Simulation summary

Calculations on Nb$_{3}$O$_{2}$N [P4/mmm] with RPA@r2SCAN yield an energy of mixing ΔE$_{mix}$ (reference states: NbO and NbN, both in space group Pm$\bar{3}$m) of -104.6 meV per atom.